{"formula": "HgGaSbTe", "sg": "R3m, No. 160", "case": "(11-20)-oriented surface, 11.1 Å slab", "xc": "DFT-r2SCAN", "average nearest-neighbor distance [Å]": 2.666, "slab thickness d between the centres of the outermost atoms [Å]": 9.524, "shortest interatomic distance [Å]": 2.595}
{"formula": "Sr2HfSnO6", "sg": "I4/m", "case": "(100) surface, 11.4 Å film", "xc": "DFT-r2SCAN", "average nearest-neighbor distance [Å]": 2.118, "slab thickness d between the centres of the outermost atoms [Å]": 10.71, "shortest interatomic distance [Å]": 1.920}
{"formula": "FrInO2", "sg": "I-42d", "case": "(110) surface, 6.7 Å film", "xc": "DFT-HSE06", "average nearest-neighbor distance [Å]": 2.240, "slab thickness d between the centres of the outermost atoms [Å]": 5.737, "shortest interatomic distance [Å]": 1.932}
{"formula": "Mg2CdZn2Se5", "sg": "R3m, No. 160", "case": "(11-20)-oriented surface, 6.2 Å slab", "xc": "DFT-HSE06", "average nearest-neighbor distance [Å]": 2.477, "slab thickness d between the centres of the outermost atoms [Å]": 4.680, "shortest interatomic distance [Å]": 2.391}
{"formula": "TlHfS2F", "sg": "P21/m", "case": "(010) surface, 3.6 Å film", "xc": "DFT-HSE06", "average nearest-neighbor distance [Å]": 2.305, "slab thickness d between the centres of the outermost atoms [Å]": 2.647, "shortest interatomic distance [Å]": 1.910}
{"formula": "uranium borocarbide", "sg": "Cmcm, No. 63", "case": "(1 0 0)-oriented surface, 3.6 Å slab", "xc": "DFT-r2SCAN", "average nearest-neighbor distance [Å]": 1.800, "slab thickness d between the centres of the outermost atoms [Å]": 1.626, "shortest interatomic distance [Å]": 1.590}
{"formula": "CaNi4Si6", "sg": "I-42m", "case": "(001) surface, 8.4 Å film", "xc": "DFT-r2SCAN", "average nearest-neighbor distance [Å]": 2.309, "slab thickness d between the centres of the outermost atoms [Å]": 7.758, "shortest interatomic distance [Å]": 2.164}
{"formula": "CoAsO4", "sg": "Imma", "case": "(110) surface, 8.0 Å film", "xc": "DFT-HSE06", "average nearest-neighbor distance [Å]": 1.792, "slab thickness d between the centres of the outermost atoms [Å]": 6.344, "shortest interatomic distance [Å]": 1.712}
{"formula": "SmOF", "sg": "Pnma", "case": "(010) surface, 3.7 Å film", "xc": "DFT-PBEsol", "average nearest-neighbor distance [Å]": 2.224, "slab thickness d between the centres of the outermost atoms [Å]": 2.088, "shortest interatomic distance [Å]": 2.183}
{"formula": "Ti2Nb", "sg": "I4/mmm, No. 139", "case": "(0 0 1)-oriented surface, 13.1 Å slab", "xc": "DFT-r2SCAN", "average nearest-neighbor distance [Å]": 2.802, "slab thickness d between the centres of the outermost atoms [Å]": 11.62, "shortest interatomic distance [Å]": 2.781}
{"formula": "MgLaNiAl", "sg": "Cmc21", "case": "(110) surface, 7.9 Å film", "xc": "DFT-r2SCAN", "average nearest-neighbor distance [Å]": 2.526, "slab thickness d between the centres of the outermost atoms [Å]": 6.993, "shortest interatomic distance [Å]": 2.427}
{"formula": "Co2Ni3Cu2", "sg": "I4mm", "case": "(100) surface, 6.1 Å film", "xc": "DFT-PBEsol", "average nearest-neighbor distance [Å]": 2.375, "slab thickness d between the centres of the outermost atoms [Å]": 4.873, "shortest interatomic distance [Å]": 2.304}
{"formula": "ScGaN2", "sg": "R-3m, No. 166", "case": "(10-10)-oriented surface, 4.5 Å slab", "xc": "DFT-HSE06", "average nearest-neighbor distance [Å]": 1.922, "slab thickness d between the centres of the outermost atoms [Å]": 4.399, "shortest interatomic distance [Å]": 1.744}
{"formula": "stannite Cu2HgGeS4", "sg": "I-42m", "case": "(100) surface, 5.5 Å film", "xc": "DFT-r2SCAN", "average nearest-neighbor distance [Å]": 2.213, "slab thickness d between the centres of the outermost atoms [Å]": 5.396, "shortest interatomic distance [Å]": 2.146}
{"formula": "Ga2BN3", "sg": "Imm2, No. 44", "case": "(1 0 0)-oriented surface, 8.8 Å slab", "xc": "DFT-r2SCAN", "average nearest-neighbor distance [Å]": 1.659, "slab thickness d between the centres of the outermost atoms [Å]": 7.410, "shortest interatomic distance [Å]": 1.455}
{"formula": "Mn2ZnC", "sg": "P6_3/mmc, No. 194", "case": "(10-10)-oriented surface, 9.7 Å slab", "xc": "DFT-r2SCAN", "average nearest-neighbor distance [Å]": 2.124, "slab thickness d between the centres of the outermost atoms [Å]": 8.972, "shortest interatomic distance [Å]": 1.951}